## AgHfPdSi2 (No. 119)
PET-OMat-S (machine-learned potential) results
elastic constant C44: 44.69 GPa
Poisson's ratio (Hill average): 0.387